Calculated properties

Within r2SCAN, a threefold-coordinated Ga atom with one dangling bond and three N neighbours, near the interface between HfO₂ and GaN(0001) (0.7 Å into the GaN from interface 1, the Ga face, (0001), of GaN against HfO2, total charge 0, reaction: Ga• + NH3 → Ga-NH2 + H) (remark: one path at one site in one model; the released atom ends up bonded, not free; not checked against measurements) is found to have a ΔETS vs. DB⁰ + NH₃(g) of 1.10 eV.